Calculated properties

| compound | case | functional | WF [eV] |
|---|---|---|---|
| titanium diselenide (TiSe2) | Bi replacing Ti in a sheet, 14.3% Bi substitution | r2SCAN+rVV10 | 5.82 |